We ran HISS on interstitial O near the interface of amorphous Al2O3 on amorphous SiO2 (0.7 Å into the amorphous SiO2 from interface 2, bonded to 1 Al + 1 Si at charge +1, bonded to 1 Al + 1 Si at charge -2, Fermi level at the VBM of amorphous Al2O3, against O2 molecules) (remark: one site in one model; the defect moves or rebonds away from this site; its depth differs with its charge; not checked against measurements) and found that its E_form(q = -1) is 3.87 eV and its E_form(q = -2) is 6.54 eV.
We ran DFT-r2SCAN on an O vacancy near the interface of Al2O3 on As-terminated GaAs(001) (5.9 Å into the amorphous Al2O3 from interface 1, the upper As-terminated (001) face of GaAs against Al2O3, at a site bonded to 3 Al, Fermi level at the VBM of GaAs, against O2 molecules) (remark: one site in one model; not checked against measurements) and found that its E_form(q = 0) is 6.58 eV.